DFT results

[HSE06] regular Hf atom (as a self-trapping site) near the interface of amorphous HfO2 on amorphous In3GaZn2O8, 4.0 Å from interface 2 in a-HfO2, coordinated by 5 O (remark: one site in one model; shallow levels aren't counted): only stable charge state within the gap of amorphous In3GaZn2O8 = 0.00 e
[HSE06] indium on the aluminum site near the interface of a-Al2O3 on a-In3GaZn2O8, 5.3 Å from interface 1 in a-Al2O3, coordinated by 5 O (remark: one site in one model; shallow levels aren't counted): only stable charge state within the gap of amorphous In3GaZn2O8 = 0.00 e